DFT results

LAK on r2SCAN geometries run on AlSb (F-43m) with C on 3.12% of the Al sites (5.4×10²⁰ cm⁻³), periodic array of neutral dopants, at the undoped r2SCAN+rVV10 lattice, no spin-orbit coupling (remark: not checked against measurements) finished: calculated undoped host band gap = 1.645 eV
PBEsol on rescaled r2SCAN geometries run on RuSi (Pm3̄m), self-supporting film (orientation (110), thickness 1.44 nm), 7 atomic layers, 300 K, current along [1-10] (remark: not checked against measurements) finished: ballistic conductance per unit width G/W = 8.69 G₀/nm, ballistic conductance normalised to cross-sectional area = 0.467 ×10¹⁵ S/m², Sharvin conductance per unit area relative to the bulk value = 1.04, ratio of electrical conductivity to that of the bulk for a common constant relaxation time = 0.753
r2SCAN+rVV10 run on bare Co(0001) surface, band of the bend of CH bonded to two C and Co (mixed with the bend of CH bonded to two C; the 2nd highest in wavenumber of 3 such; 2 modes per cell) at the reacting site after the step aniline → NHPh* + H* (aniline dissociates at a bond to H), 0.8 nm² cell (remark: such values missed their lab check in r2SCAN+rVV10; the product may have lower forms) finished: harmonic frequency ω of the band's lowest-frequency mode = 1102 cm-1, ν̃_harm of the band's highest-wavenumber component = 1124 cm-1
r2SCAN+rVV10//rev-vdW-DF2 run on elementary step WO₂Cl₂* → WO₂Cl* + Cl* on the Si termination of tetragonal WSi₂(112) at 18.5 nm⁻² W precoverage, 1.24 nm² cell (remark: the same calculation in rev-vdW-DF2 missed its lab check on clean surfaces' barriers; the surface itself rearranges; the layer is metastable) finished: transition-state energy referenced to the vapour-phase reactant = -8.13 eV
r2SCAN on HSE06 geometries run on monoclinic ZrO2 (P21/c), Al on Zr's site next to Ga on Zr's site, charge -1, spin 1/2, about C1 symmetry, nucleus: O with 1 Al at 1.95 Å and 2 Zr at 2.04 to 2.05 Å, 2.38 Å from the atom with the most spin (remark: this charge is never the stable one) finished: C_Q(¹⁷O) = -1.37 MHz, Voronoi spin population of the atom = 0.125 electrons
HSE06-D3//r2SCAN+rVV10 run on ClF3 adsorbed on hydroxylated wurtzite ZnO(0001), with 5.6 bridging OH per nm², coverage 0.92 per nm², reacted: split into F2Cl (on O and Zn) and F (on Zn), 1 Cl-F bond opened (remark: not checked against measurements; the slab has an unscreened polarization field; other products may be lower) finished: reaction energy for chemisorption from the gas, with reaction at the surface (negative = exothermic) = -3.90 eV
optB88-vdW//rev-vdW-DF2 run on reaction OH* → H* + O* on Al/Cu-terminated η2-CuAl(001) (axes b < c < a) (remark: not checked against measurements) finished: energy of reaction with all species adsorbed separately = -0.21 eV
rev-vdW-DF2//r2SCAN+rVV10 run on hydroxylated α-Al2O3(0001), with 15.3 bridging OH per nm², reaction O-H* + Ni(acac)2 → O-Ni(acac)* + Hacac (first ligand exchange), 1.37 nm² cell (remark: not checked against measurements) finished: energy of reaction between isolated reactants and isolated products = 0.91 eV, reaction energy ΔE, separated reactants → separated products, at the most favorable site found = 0.72 eV, E(adsorbed products) − E(separated reactants), before desorption = -0.07 eV, E_des of the gaseous product = 0.98 eV
PBEsol ΔSCF on r2SCAN+rVV10 geometries run on OH/H-terminated GaAs(110) (one OH on each top-layer Ga, one H on each top-layer As), Ti atom (in Cl3Ti; bonded to 3 Cl, and to O of the surface) of the adsorbed product of the step O-H* + TiCl4 → O-TiCl3* + HCl, coverage 0.74 per nm² (remark: not checked against measurements; the surface is metastable, as it has a lower form; the product may have lower forms; less sure, as electrons probably drifted into a level that the hole pulls down; less sure for a transition metal in a compound) finished: Ti 2p3/2 binding energy shift relative to Ti bonded to 4 Cl in gas-phase TiCl₄ = -2.81 eV
RPBE//rev-vdW-DF2 run on the reaction CH3CH(CH2)NC(CH2)NCH(CH3)CH3* → CH3CH(CH3)NC(CH2)NCH(CH2)CH2* + H* on Ni/Si-terminated NiSi(010) (axes b < a < c) (remark: not checked against measurements; the surface itself rearranges; may include a sideways shift of the top layer, which this method favours) finished: energy of reaction with all species adsorbed separately = 0.88 eV
r2SCAN+rVV10 run on (110) MgF₂, reaction Mg(OCH3)* + F* + Si(CH3)3(OCH3)(g) → Mg(OCH3)2* + SiF(CH3)3(g) at a top Mg atom (originally bonded to 5 F), 1.58 nm² cell (remark: not checked against measurements; a state may be metastable) finished: energy change on ligand uptake = 0.15 eV
r2SCAN+rVV10 run on a Ge dangling bond (backed by two Si and one Ge) near the interface of SiO2 on relaxed Si0.5Ge0.5(001), 0.9 Å into the Si0.5Ge0.5 from interface 1, total charge 0, reaction: Ge-H + H′2 → Ge-H′ + HH′ (remark: one path at one site in one model; HSE06 and r2SCAN have different tops; the same calculation in HSE06 missed its lab check) finished: ΔE_TS relative to a lone neutral passivated DB and H₂ gas = 3.23 eV
RPBE run on oxygen vacancy near the interface between nitrided SiO₂ and the polar faces of 4H-SiC, 0.6 Å into the amorphous SiO2 from interface 2, the C face, (000-1), of 4H-SiC against nitrided SiO2, total charge 0, reaction: Si-C + H2O → Si-OH + H-C (remark: one path at one site in one model; an end point may not be fully relaxed; may include a change elsewhere in the stack; not checked against measurements) finished: ΔE_TS vs. neutral site + H₂O(g) = 2.12 eV, final-state energy relative to the isolated neutral site and gas-phase H₂O = 0.25 eV
HSE06 run on beta-Si3N4 (P63/m), Hf on Si's site next to interstitial O, net spin 1 μB at charge -1 and 0 μB at charge -2, in a metastable form at charge -2 (remark: one charge is never the lowest (negative U); such values missed their lab check) finished: reorganization energy in charge state -1, from the optimized geometry of charge state -2 = 1.19 eV, Huang–Rhys factor for lattice relaxation after the charge-state change -2 → -1, evaluated in charge state -1 = 31, ħω_eff, charge state q = -1, along the -1/-2 configuration coordinate = 34 meV, reorganization energy in charge state -2, from the optimized geometry of charge state -1 = 1.55 eV, Huang–Rhys factor for lattice relaxation after the charge-state change -1 → -2, evaluated in charge state -2 = 41, ħω_eff, charge state q = -2, along the -1/-2 configuration coordinate = 34 meV
harmonic transition-state theory on r2SCAN+rVV10//rev-vdW-DF2 run on surface step Ni(CH₃)Cl* + H* ⟶ NiCl* + CH₄* on NiAl(100) terminated by Al (remark: the same calculation in rev-vdW-DF2 missed its lab check on barriers) finished: log10 of the forward rate coefficient in s⁻¹ per surface site at 200 °C, for unit coverages of the reactants = 1.0, log10 of the forward rate coefficient in s⁻¹ per surface site at 300 °C, for unit coverages of the reactants = 3.2, log10 of the forward rate coefficient in s⁻¹ per surface site at 400 °C, for unit coverages of the reactants = 4.8, 300 °C reverse rate constant per site at unit coverages, log10(k/s⁻¹) = 7.3
r2SCAN with a full core hole run on amorphous oxide of In and Zn in the atomic ratio 1:2, O atom (neighbours Zn at 1.97 Å (which has 4 O), Zn at 2.00 Å (4 O), In at 2.12 Å (6 O), Zn at 2.19 Å (5 O)), defect-free, quenched sample 3, 1 eV broadening, energy scale calibrated to ZnO's measured peak (remark: not checked against measurements; a learned potential made the glass) finished: O K-edge XANES peak height (absolute cross section, peak 1 of 4) = 0.90 Mb, σ_peak (O K-edge, 2nd of 4 peaks) = 0.67 Mb, O K-edge XANES peak cross-section (peak 3 of 4) = 0.91 Mb, cross section at the 4th of 4 maxima in the O K-edge XANES = 0.41 Mb
HISS run on diamond cubic Si (Fd-3m), Al on Si's site next to Pt on Si's site, net spin 1 μB at charge 0 and 0 μB at charge -1 (remark: the spin is unsure; such values missed their lab check) finished: emission linewidth at 0 K for electron capture by the 0 charge state = 0.13 eV, luminescence band width at 0 K for capture of a hole by the defect with charge -1 = 0.11 eV
rev-vdW-DF2 run on Si/Ti-terminated TiSi(210) with one outermost Si atom replaced by Br, axes b < c < a, Br relaxes off the site finished: Br z-coordinate relative to the top atoms of the clean slab (positive towards vacuum) = 1.12 Å, deviation of the bromine atom from the regular lattice position = 1.41 Å, Br–Ti NN distance = 2.58 Å, net charge on bromine (Bader partitioning) = -0.68 e, maximum atomic displacement d_max in the host = 0.14 Å
r²SCAN run on amorphous In-Ga-Zn oxide (In:Ga:Zn = 3:2:1), H atom (of a hydroxyl; nearest O at 0.975 and 1.93 Å; its O has Ga at 1.97 Å (which has 5 O), In at 2.22 Å (6 O), In at 2.47 Å (6 O)) at interstitial H (charge +1; as a hydroxyl; nearest metals Ga at 2.4 Å, In at 2.6 Å, Ga at 2.7 Å, Ga at 2.7 Å and In at 3.2 Å) (remark: such values missed their lab check, which had only other elements; a learned potential made the glass) finished: quadrupolar coupling C_Q(²H) = 0.265 MHz, electric-field-gradient (EFG) asymmetry η = 0.09
r2SCAN ΔSCF on HSE06 geometries run on m-HfO₂(001) on a-SiO₂, Si atom (bonded to 3 O at 1.62 to 1.64 Å and 1 Si at 2.32 Å; 1.4 Å from the defect's centre; 6.7 Å into the amorphous SiO2 from the other interface) at an O vacancy (charge 0; 6.2 Å into the amorphous SiO2 from the interface) in a stack (remark: atoms' shifts narrowly missed their lab check; one small model of the interface; the frozen core made Si's shifts 12% too large in test molecules) finished: core-level shift (CLS) of Si 2p from its mean binding energy inside the pristine (defect-free) amorphous SiO₂ = -1.12 eV
r2SCAN on r2SCAN+rVV10 geometries run on hydroxylated hexagonal La2O3(0001), with 10.0 OH per nm², surface O atom (bonded to H and 2 La, and to Zr of the adsorbate; level with the adsorbate-free surface's top heavy atom; one of 2 alike) beside the adsorbed product of the step O-Zr(C5H5)(NMe2)2* + H2O → O-Zr(C5H5)(NMe2)(OH)* + HNMe2 (earlier: ZrCp(NMe2)3 binds at O-H and loses NMe2 as HNMe2), coverage 0.83 per nm² (remark: one of several forms of this termination; the surface is metastable, as it has a lower form; the product may have lower forms) finished: initial-state Bader charge of O (no core hole) = -1.36 e, spread of initial-state O 1s binding-energy shifts over like sites (maximum minus minimum) = 0.35 eV
PBEsol on rescaled r2SCAN geometries run on Ni₂Si (Pnma), self-supporting film (orientation (100), thickness 1.23 nm), 30 atomic layers, both faces Ni-terminated and cut 0.63 Å above the next Ni layer, 300 K, current along [001] (remark: not checked against measurements) finished: ballistic conductance per unit width G/W = 5.63 G₀/nm, ballistic conductance normalised to cross-sectional area = 0.354 ×10¹⁵ S/m², Sharvin conductance per unit area relative to the bulk value = 0.578, ratio of electrical conductivity to that of the bulk for a common constant relaxation time = 0.344
r2SCAN+rVV10//rev-vdW-DF2 run on the reaction Mo((CH3)3CN)2(N(CH3)2)2* → Mo((CH3)3CN)2(N(CH3)2)* + N(CH3)2* on Si-terminated tetragonal MoSi2(112) precovered with 4.8 H per nm², 1.65 nm² cell (remark: the same calculation in rev-vdW-DF2 missed its lab check on clean surfaces' barriers) finished: activation barrier relative to the adsorbed reactant = 0.32 eV, transition-state energy referenced to the vapour-phase reactant = -2.93 eV, TS energy shift, covered minus clean surface, gas-referenced = 0.18 eV
r2SCAN ΔSCF on r2SCAN+rVV10 geometries run on surface-hydroxylated m-HfO₂(1̄11) (2.3 OH_t and 2.3 OH_br per nm²), C atom (bonded to O and Co, and to O of the surface) of intact adsorbed Co(CO)3(NO), coverage 0.76 per nm² (remark: not checked against measurements; a bond of the surface opens) finished: initial-state C 1s core-level shift vs. C bonded to O and Co in gas-phase Co(CO)₃(NO) = 0.27 eV